Computed values

| Compound | Space group | System | Theory | Density of states within about 0.4 eV of the Fermi level [states/eV per atom] |
|---|---|---|---|---|
| orthorhombic TaTi3Si2Ge2 | Pmm2 | point defect V_Si (q = 0) (site 2 of 2), supercell of 32 atoms | DFT-HSE06 | 0.450 |
| monoclinic ZrTaSn2S8 | P2/m | - | rev-vdW-DF2 | 0.251 |